Computed values

crystal  symmetry  case  theory  remark  result
VTiTaO6  P42nm  neutral Ti-on-V antisite, 36-atom cell  PBEsol+U  -  net spin moment of the cell 7 μB; largest spin moment on one atom 2.194 μB
Al2B4N3P3  C222  neutral V_N defect (next to 2 B), 48-atom supercell  GGA-PBEsol  doubtful  net spin moment of the cell 0.335 μB; largest spin moment on one atom 0.024 μB
GaAl2P3  P3m1  neutral Al_P defect (site 2 of 6), 48-atom supercell  GGA-PBEsol  doubtful  net spin moment of the cell 0.222 μB; largest spin moment on one atom 0.030 μB
SrPb3Ti4O12  Amm2  Ga_Pb defect (site 1 of 3), on 1 of 6 sublattice sites  r2SCAN+rVV10  doubtful: it relaxed to a cell whose proportions differ from the given one's by over 8%  net spin moment of the cell 1 μB; largest spin moment on one atom 0.227 μB
ZrGeO4  I41/a  V substituting for Ge, 1 in 8  GGA-PBEsol  -  net spin moment of the cell 1 μB; largest spin moment on one atom 0.749 μB
Mo3VS3Se5  P3m1  Ti substituting for Mo (site 1 of 3), 1 in 9  HSE  doubtful  net spin moment of the cell 4.761 μB
KBr3  R-3m  Te_Br defect (2-fold site), on 1 of 24 sublattice sites  AM05  -  net spin moment of the cell 1 μB; largest spin moment on one atom 0.441 μB
CdSiP2  I-42d  Mn substituting for Cd, 1 in 10  HLE17  -  net spin moment of the cell 5.004 μB; largest spin moment on one atom 4.415 μB
In4Al3As4Sb3  R3m  neutral V_Al defect (next to 1 As and 3 Sb), 42-atom supercell  GGA-PBEsol  doubtful: it relaxed to a cell whose proportions differ from the given one's by over 8%  net spin moment of the cell 0.352 μB; largest spin moment on one atom 0.059 μB
MgLa2GeO6  R-3  C substituting for O, 16.7% C  r²SCAN  -  net spin moment of the cell 2 μB; largest spin moment on one atom 1.054 μB
In4Ga2TeSe5  P3m1  Ge_Ga defect (next to 1 In and 3 Se), on 1 of 6 sublattice sites  rev-vdW-DF2  doubtful  net spin moment of the cell 0.117 μB; largest spin moment on one atom 0.018 μB
AgAlS2  P3m1  Ti_Ag defect, on 1 of 9 sublattice sites  LDA+U  -  net spin moment of the cell 2.927 μB; largest spin moment on one atom 1.574 μB